DFT results

MgTiFe4 (F-43m); PET-OMat-S (machine-learned potential); isotropic aggregate VP: 5.866 km s⁻¹; aggregate shear-wave velocity VS: 3.537 km s⁻¹; elastic Debye temperature θD: 496.3 K
La4SeO3 (Pm-3m); r2SCAN; isotropic aggregate VP: 5.103 km s⁻¹; aggregate shear-wave velocity VS: 2.865 km s⁻¹; elastic Debye temperature θD: 347.0 K
NaLiAg2Sr2S4 (Cm); PBEsol; isotropic aggregate VP: 4.673 km s⁻¹; aggregate shear-wave velocity VS: 2.624 km s⁻¹; elastic Debye temperature θD: 312.9 K
LaCu4In (Cmmm); PBEsol; isotropic aggregate VP: 4.351 km s⁻¹; aggregate shear-wave velocity VS: 2.221 km s⁻¹; elastic Debye temperature θD: 288.5 K
Al5P4Sb (Imm2); PBEsol; isotropic aggregate VP: 6.813 km s⁻¹; aggregate shear-wave velocity VS: 3.798 km s⁻¹; elastic Debye temperature θD: 449.5 K
Ta2NbPd6Al3 (Cmmm); PBEsol; isotropic aggregate VP: 5.289 km s⁻¹; aggregate shear-wave velocity VS: 2.706 km s⁻¹; elastic Debye temperature θD: 367.1 K
SrRuO4F (C2/m); PBEsol; isotropic aggregate VP: 3.340 km s⁻¹; aggregate shear-wave velocity VS: 1.414 km s⁻¹; elastic Debye temperature θD: 177.8 K
Ca2PtAu (Fm-3m); PET-OMAD-S (machine-learned potential); isotropic aggregate VP: 3.300 km s⁻¹; aggregate shear-wave velocity VS: 1.696 km s⁻¹; elastic Debye temperature θD: 203.6 K
BaCaMg4Sb2Bi2 (Cm); PBEsol; isotropic aggregate VP: 3.734 km s⁻¹; aggregate shear-wave velocity VS: 2.185 km s⁻¹; elastic Debye temperature θD: 230.4 K
Pt4Pd6LiCu (I4/mmm); PBEsol; isotropic aggregate VP: 4.390 km s⁻¹; aggregate shear-wave velocity VS: 2.097 km s⁻¹; elastic Debye temperature θD: 290.4 K
InGaScAsS3 (Cm); PBEsol; isotropic aggregate VP: 3.120 km s⁻¹; aggregate shear-wave velocity VS: 1.438 km s⁻¹; elastic Debye temperature θD: 163.1 K
MgZrNi4 (F-43m); PET-OMat-S (machine-learned potential); isotropic aggregate VP: 5.894 km s⁻¹; aggregate shear-wave velocity VS: 3.240 km s⁻¹; elastic Debye temperature θD: 453.0 K